DFT results

According to perturbation theory (r2SCAN), moissanite-6H (SiC) has an optical dielectric constant (AMSET input) of 6.6.

According to perturbation theory (r2SCAN), rhombohedral magnesium telluride MgTe (R-3m) (temperature: 900, bands: hse06, carriers: electrons, doping: 19) has an optical dielectric constant (AMSET input) of 7.6.

At the perturbation theory (r2SCAN) level, monoclinic Y3NTe3 (P2_1/c) shows an optical dielectric constant (AMSET input) of 8.3.

According to perturbation theory (r2SCAN), tetragonal SnGaSbO6 (P4_2nm) (temperature: 300, bands: hse06, carriers: electrons, doping: 19) has an optical dielectric constant (AMSET input) of 4.1.

At the perturbation theory (r2SCAN) level, tetragonal Ga2MgGeN4 (I-42m) (temperature: 300, bands: hse06, carriers: holes, doping: 19) shows an optical dielectric constant (AMSET input) of 5.1.

At the perturbation theory (r2SCAN) level, cubic actinium arsenide AcAs (Fm-3m) (temperature: 900, bands: hse06, carriers: electrons, doping: 19) shows an optical dielectric constant (AMSET input) of 13.4.

At the perturbation theory (r2SCAN) level, Cu3HgZn2GaSiTe8 (P-4) (temperature: 600, bands: hse06, carriers: holes, doping: 19) shows an optical dielectric constant (AMSET input) of 11.2.

According to perturbation theory (r2SCAN), orthorhombic bismuth rhodium selenide BiRhSe (Pbca) (temperature: 600, bands: hse06, carriers: electrons, doping: 19) has an optical dielectric constant (AMSET input) of 27.2.